1. rhombohedral LAO [R-3c], substitutional nitrogen impurity at the oxygen site adjacent to a substitutional strontium impurity at the lanthanum site (N_O–Sr_La), charge state +2, C1 symmetry: HSE06 at r²SCAN's lattice interatomic distance d_N–O from the defect N, averaged over 2 adjacent O atoms 1.457 Å
2. A-type lanthana, substitutional nitrogen impurity at the oxygen site adjacent to a lanthanum vacancy (N_O–V_La), defect charge +2, O site with CN = 4, C1 point symmetry: RPBE at r²SCAN's lattice interatomic distance d_N–O from the defect N, averaged over 2 adjacent O atoms 1.275 Å
3. monoclinic ZrO2 [P21/c], N on O's site next to Y on Zr's site, charge +3, at a 3-fold site of O, C1 symmetry: PBEsol at r²SCAN's lattice interatomic distance d_N–O from the defect N, averaged over 2 adjacent O atoms 1.359 Å